{"compound": "Si-O bond breaking by H3PO4(aq) plus H3O⁺(aq) in SiO2 modeled as a Si(OSiH3)2F-OSiH3 cluster", "system": "3 further explicit waters, etchant at 1 mol/L, its parts already together, associative path", "method": "ωB97M-V/SMD//B3LYP-D4", "remark": "this method missed its lab check", "ΔG‡ at 25 °C (maximum rise in G from the reactants or any prior minimum) [kJ/mol]": 69.0, "log₁₀(k_TST/s⁻¹) per bond (25 °C, [preassociated etchant] = 1 M)": 0.7}
{"compound": "Si-N cleavage by F⁻(aq) + NH4⁺(aq) in Si(NH2)2(OH)-N(SiH3)2 (SiN cluster model)", "system": "3 further explicit waters, etchant at 1 mol/L, its parts already together, an alternative to the lowest path found, associative path", "method": "LC-ωPBE-D3(BJ)/SMD//B3LYP-D4", "remark": "this method missed its lab check; ωB97M-V's Si-N barriers are far below those from measured etch rates", "ΔG‡ at 25 °C (maximum rise in G from the reactants or any prior minimum) [kJ/mol]": 84.1}
{"compound": "aqueous cleavage of the Si-O bond of Si(OH)F2-OH by two HF", "system": "3 further explicit waters, etchant at 1 mol/L, its parts already together, associative path", "method": "r²SCAN-D4/SMD//B3LYP-D4", "remark": "this method missed its lab check", "ΔG‡ at 25 °C (maximum rise in G from the reactants or any prior minimum) [kJ/mol]": 32.3, "log₁₀(k_TST/s⁻¹) per bond (25 °C, [preassociated etchant] = 1 M)": 7.1}
{"compound": "aqueous cleavage of the Si-O bond of SiF-O at a corner of the cage Si4O6, whose other corners bear H (a cluster model of SiO2) by water (helped by H3PO4)", "system": "3 further explicit waters, etchant at 1 mol/L, associative path", "method": "ωB97M-V/C-PCM//B3LYP-D4", "remark": "this method missed its lab check", "ΔG‡ at 25 °C (maximum rise in G from the reactants or any prior minimum) [kJ/mol]": 51.6, "common logarithm of the transition-state theory (TST) rate per bond per second in 1 molar etchant at 25 °C": 3.7}
{"compound": "Si–N bond rupture upon H3PO4 attack on the silicon nitride model compound Si(NH2)2(OH)-NHSiH3 in aqueous media", "system": "6 further explicit waters, etchant at 1 mol/L, an alternative to the lowest path found, associative path", "method": "r²SCAN-D4/SMD//B3LYP-D4", "remark": "this method missed its lab check; rough, as a constrained structure stands in for a saddle; ωB97M-V's Si-N barriers are far below those from measured etch rates", "ΔG‡ at 25 °C (maximum rise in G from the reactants or any prior minimum) [kJ/mol]": 50.4}
{"compound": "HF2⁻-mediated Si–Ge bond scission in the SiGe model cluster Si(OH)F2-GeH3 in water", "system": "3 further explicit waters, etchant at 1 mol/L, associative path", "method": "LC-ωPBE-D3(BJ)/SMD//B3LYP-D4", "remark": "this method missed its lab check; ωB97M-V's barriers for Ge and SiGe are far above those from measured etch rates", "ΔG‡ at 25 °C (maximum rise in G from the reactants or any prior minimum) [kJ/mol]": 62.6, "common logarithm of the transition-state theory (TST) rate per bond per second in 1 molar etchant at 25 °C": 1.8}
{"compound": "reaction of H2O2 with Al(OH)F(H2O)–OAl(OH)2(H2O) (model compound for Al2O3) in water that cleaves the Al–O linkage but not the reagent's O–O bond", "system": "3 further explicit waters, etchant at 1 mol/L, a path on which the metal first binds the new group", "method": "LC-ωPBE-D3(BJ)/SMD//B3LYP-D4", "remark": "this method missed its lab check; the metal has fewer neighbors than in many solids, so may react far more easily than its film; the metal may hold too few waters; ωB97M-V's barriers on metals are below measured ones; forms with a further bridge, which can be much lower, were left out", "ΔG‡ at 25 °C (maximum rise in G from the reactants or any prior minimum) [kJ/mol]": 49.9, "common logarithm of the transition-state theory (TST) rate per bond per second in 1 molar etchant at 25 °C": 4.0}
{"compound": "the aqueous cleavage of the Ge-O bond of GeH3-OH by water", "system": "3 further explicit waters, in pure water, associative path", "method": "ωB97M-V/C-PCM//B3LYP-D4", "remark": "this method missed its lab check", "ΔG‡ at 25 °C (maximum rise in G from the reactants or any prior minimum) [kJ/mol]": 102.7, "log10(k_Eyring/s⁻¹) per bond at 25 °C in pure water": -5.2}
{"compound": "the aqueous cleavage of the Si-Si bond of SiH3-SiH3 (a cluster model of silicon) by HF", "system": "no further explicit waters, etchant at 1 mol/L, direct path with no adduct", "method": "LC-ωPBE-D3(BJ)/SMD//B3LYP-D4", "remark": "this method missed its lab check", "ΔG‡ at 25 °C (maximum rise in G from the reactants or any prior minimum) [kJ/mol]": 189.6, "common logarithm of the transition-state theory (TST) rate per bond per second in 1 molar etchant at 25 °C": -20.4}
{"compound": "NH3-facilitated water attack on cluster-modeled SiO2 (Si(OSiH3)3-OH) with Si-O bond rupture in an aqueous medium", "system": "3 further explicit waters, etchant at 1 mol/L, associative path", "method": "PBE0-D3(BJ)/SMD//B3LYP-D4", "remark": "this method missed its lab check", "ΔG‡ at 25 °C (maximum rise in G from the reactants or any prior minimum) [kJ/mol]": 64.8, "common logarithm of the transition-state theory (TST) rate per bond per second in 1 molar etchant at 25 °C": 1.4}
{"compound": "the aqueous cleavage of the Ga-N bond of Ga(OH)2(H2O)-NHGa(OH)2(H2O) (a cluster model of GaN) by HF2⁻", "system": "3 further explicit waters, etchant at 1 mol/L, a path on which the metal first binds the new group", "method": "PBE0-D3(BJ)/SMD//B3LYP-D4", "remark": "this method missed its lab check; the metal has fewer neighbors than in many solids, so may react far more easily than its film; the metal may hold too few waters; ωB97M-V's barriers on metals are below measured ones; forms with a further bridge, which can be much lower, were left out", "ΔG‡ at 25 °C (maximum rise in G from the reactants or any prior minimum) [kJ/mol]": 49.9, "common logarithm of the transition-state theory (TST) rate per bond per second in 1 molar etchant at 25 °C": 4.0}
{"compound": "aqueous oxidation of the Si-H bond of SiH(CH3)2-H (a cluster model of hydrogen-rich SiC or SiCO) by peracetic acid", "system": "3 further explicit waters, etchant at 1 mol/L, one-step oxidation", "method": "PBE0-D3(BJ)/SMD//B3LYP-D4", "remark": "this method missed its lab check; B3LYP-D4 and ωB97M-V disagree, so the saddle may be misplaced", "ΔG‡ at 25 °C (maximum rise in G from the reactants or any prior minimum) [kJ/mol]": 106.9, "common logarithm of the transition-state theory (TST) rate per bond per second in 1 molar etchant at 25 °C": -5.9}